Calculated properties

formula, space group, functional, result
tetragonal Mg2VO3, "I4/mmm, tetragonal", r2SCAN+U, cell volume per atom 10 Å^3/atom
chalcopyrite-type ZGP, -, "AMSET without the carriers' screening of phonons (r2SCAN's bands fitted to HSE06's, with spin-orbit coupling)", "fraction of electron scattering due to polar phonons in the pure crystal at 600 K 91 %; best-to-worst-axis S²σ ratio at 600 K from AMSET, at the electron concentration that maximizes the best-axis S²σ 1.2; maximum n-type power factor along the best axis at 600 K (AMSET) 79.6 μW/(cm K²); electron conductivity σn at 600 K (10¹⁹ electrons/cm³, AMSET) 151 S/cm; electron mobility at n = 10¹⁹ cm⁻³ and 600 K (AMSET) 94 cm² V⁻¹ s⁻¹"
rhombohedral NaAcS2, "R-3m, rhombohedral", HSE06, calculated energy gap 3.7 eV
orthorhombic LiHf2N3, "Cmcm, orthorhombic", r2SCAN, cell volume per atom 13 Å^3/atom
rhombohedral Fe3O2(O2)3, "R-3, rhombohedral", r2SCAN+U, G 67 GPa; modulus of elasticity in tension 172 GPa
trigonal In7Sn2, "P-31m, trigonal", r2SCAN, net spin moment 0.0 Bohr magnetons per atom
tetragonal Sc5Pt4Hg, "P4/mmm, tetragonal", r2SCAN, heat of formation -1.1 eV atom⁻¹
SrAg, Cmcm, r2SCAN, heat of formation -0.3 eV atom⁻¹